Computed values

With DFT-r2SCAN, we obtain for gadolinium aluminum garnet (Gd3Al5O12) a lowest optical phonon frequency at Γ of 92 1/cm. With DFT-r2SCAN, we obtain for ZnIn7Ga2ON9 [Cm] an elastic shear modulus of 61 GPa and an E of 161 GPa. Calculations on δ′-dititanium nitride [I41/amd] with DFT-r2SCAN yield a volumetric mass density of 4.83 g/cm3, a signed distance to the hull of all other phases (positive above) of 16 meV per atom, a cohesive energy of 6.16 eV atom⁻¹ and a density of states at the Fermi level of 0.41 per eV per atom. Experiment gives Ti2N (P42/mnm) a density of 4.91 g/cm³ (X-ray density). With DFT-r2SCAN, we obtain for Ag9 Au6 K1 Rb2 [P6/mmm] a magnetization M of 0.00 μ_B/atom.